Calculations on a Ni dopant on a Ge site (Ni_Ge) in rhombohedral GeTe with r²SCAN+rVV10 yield a Bader charge of the Ni atom in charge state 0 of 0.46 e and a Bader charge of the Ni atom in charge state -2 of -0.04 e.

With r²SCAN+rVV10, we obtain for a top Ni atom (originally bonded to 5 Cl) carrying 1 dmae (the surface has 1 Cl fewer; dmae = 2-dimethylaminoethoxide) on NiCl2(10-14) (1.44 nm² cell) a net Bader charge on the Ni atom of 1.15 e, a total Bader charge of the ligands of -0.46 e, an outward shift of the Ni atom of 0.22 Å, a shortest Ni–surface bond length of 2.35 Å and a residual coordination number of the Ni atom to the surface of 4.

Calculations on a Ni interstitial (Ni_i) in ordered Ga0.125Al0.875N in Cm (chemically ordered alloy) with r2SCAN yield a Bader charge of the Ni atom in charge state +2 of 0.74 e, a Bader charge of the Ni atom in charge state +1 of 0.24 e, a Bader charge of the Ni atom in charge state 0 of -0.19 e, a Bader charge of the Ni atom in charge state -1 of -0.14 e and a Bader charge of the Ni atom in charge state -2 of -0.19 e.

Calculations on a Ni dopant on an In site (Ni_In) in InSb with r²SCAN+rVV10 yield a Bader charge of the Ni atom in charge state 0 of -0.02 e and a Bader charge of the Ni atom in charge state -1 of 0.03 e.

Calculations on a Ni dopant on a Mo site (Ni_Mo) in 3R-MoS2 in R3m with r²SCAN+rVV10 (remark: this charge state isn't settled) yield a Bader charge of the Ni atom in charge state -1 of 0.58 e and a Bader charge of the Ni atom in charge state -2 of 0.57 e.

With r2SCAN, we obtain for a Ni dopant on an In site (Ni_In) in ordered In0.125Al0.875N in Cm (chemically ordered alloy) a Bader charge of the Ni atom in charge state +2 of 1.20 e, a Bader charge of the Ni atom in charge state +1 of 1.19 e, a Bader charge of the Ni atom in charge state 0 of 1.18 e and a Bader charge of the Ni atom in charge state -1 of 1.01 e.

With r2SCAN, we obtain for a Ni interstitial (Ni_i) in cubic BN a Bader charge of the Ni atom in charge state +2 of 0.83 e, a Bader charge of the Ni atom in charge state +1 of 0.32 e, a Bader charge of the Ni atom in charge state 0 of 0.21 e and a Bader charge of the Ni atom in charge state -2 of 0.14 e.

Calculations on Ni on B's site in cubic BAs in F-43m with r2SCAN yield a Bader charge of the Ni atom in charge state +1 of 0.05 e, a Bader charge of the Ni atom in charge state 0 of 0.03 e and a Bader charge of the Ni atom in charge state -2 of -0.11 e.

Calculations on Ni on Ga's site in wurtzite GaN in P63mc with r2SCAN (remark: this charge state isn't settled) yield a Bader charge of the Ni atom in charge state +1 of 1.21 e.